Calculated properties

Within SevenNet-l3i5+D3(BJ) (machine-learned potential), the point defect Pb_Ir in iridium(III) sulfide (Ir2S3) (Pbcn) (on 1 of 16 sublattice sites) is found to have a substitutional energy of 1.98 eV.
The point defect Mg_Na (site 1 of 3) in Na2ZrSe3 (C2/m) (on 1 of 12 sublattice sites) was studied in PET-OMat-S (machine-learned potential), where its substitutional energy equals 0.44 eV.
The point defect Si_Al in HfCu2Al (P6_3/mmc) (on 1 of 8 sublattice sites) was studied in DFT-LDA (remark: doubtful: it includes the strain energy of another functional's geometry), where its substitutional energy equals -0.12 eV.
The point defect Hg_Zn in Mg2LaZn3 (P6/mmm) (on 1 of 18 sublattice sites) was studied in r2SCAN+rVV10, where its substitutional energy equals -0.30 eV.